First-principles data

formula & case & functional & remark & result \\
\hline
W(110), with half a layer of O in threefold hollows (2×1) & reaction HfCl4 → HfCl3* + Cl* at a full inhibitor layer of (dimethylamino)trimethylsilane (bound by SiMe3(NMe2) → SiC3H9* + C2H6N*; 1.2 per nm²), 1.70 nm² cell & rev-vdW-DF2//r2SCAN+rVV10 & not checked against measurements & reaction energy with the products still adsorbed, referenced to the separated reactants -1.16 eV \\
OH-terminated amorphous HfO$_2$ (6.7 OH nm⁻²) & reaction C8H11O2Si* + H2O → C8H12O3Si + H* at a full inhibitor layer of trimethoxy(phenyl)silane (bound by SiPh(OMe)3 + H* → SiC8H11O2* + CH4O; 2.5 per nm²), 1.19 nm² periodic slab, gas held at 10 Pa & transition-state theory on ωB97M-V//r2SCAN+rVV10 & r2SCAN+rVV10 missed its lab check on layers' densities and losses; a higher saddle may lie on the way; one patch of a glass that a learned potential made; with estimated vibrations & log10(k/s⁻¹) from the adsorbed state at 250 °C -2.1 \\